Simulation summary

Crystal & Space group & System & Functional & Magnetic moment of Co at the transition state [μ_B] \\
\hline
Mo3Si & Pm-3n, cubic & cobalt diffusion by exchange with a vacancy, on the Mo sublattice, in a pair with one Mo vacancy & PBEsol on r²SCAN geometries & 0 \\